Calculated properties

Al2 Cd1 O6 Sn1 in P-3m1, under biaxial strain of +2% in the (0001) plane by r2SCAN+D3(BJ) -> volume 11.3 Å³/atom